First-principles data

At the MACE-MPA-0 (machine-learned potential) level, the (110) facet of FeW3 (Fm-3m, cubic) (8.7 Å thick film) shows a surface energy of 2.84 J/m2.
At the GGA-PBEsol level, the (001) facet of ZrAs2 (Pnma, orthorhombic) (4.5 Å thick film) (remark: doubtful) shows a density of states within about 0.2 eV of the Fermi level of 0.135 states/eV per atom.
At the r2SCAN meta-GGA level, a neutral P self-interstitial in Ga4AsPSb2 (Pm, monoclinic) (32-atom supercell) shows a largest shift of a host atom of 1.435 Å.
According to HSE06 hybrid DFT, AlBAs2 (R3m) has a theoretical band gap of 1.19 eV.
At the DFT-LDA level, the (0001) facet of hcp Mn (4.0 Å thick film) (remark: doubtful) shows a surface energy of 3.44 J/m2.
At the GGA-PBE level, beta-LiAg (Pm-3m, cubic) (remark: doubtful: it includes the strain energy of another functional's geometry) shows a formation energy of -0.21 eV/atom.
According to r2SCAN meta-GGA, a Ge-for-In substitution (site 2 of 2) in In2GaAlAs4 (R3m, rhombohedral) (25% Ge doping) has a lattice constant a of 4.180 Å, a lattice constant c of 39.98 Å, a mean distance from the doped site to its 4 nearest neighbours of 2.482 Å and a change in volume per atom of -1.476 %.
According to TPSS, Al5P3As2 (R3m, rhombohedral) has a theoretical smallest direct gap of 2.322 eV.